{"compound": "tetragonal ordered Zr0.8Ti0.2C", "space_group": "I4/mmm", "system": "(1 1 0) surface plane, d_slab = 6.9 Å", "method": "PBEsol", "surface formation energy [J m-2]": 1.8}